Computed values

With HISS, we obtain for a (10-11)-oriented surface of Sc2Hf2Zr in R-3m, no. 166 (8.2 Å film) (remark: doubtful: it includes the strain energy of another functional's geometry) a surface energy σ of 1.71 J/m².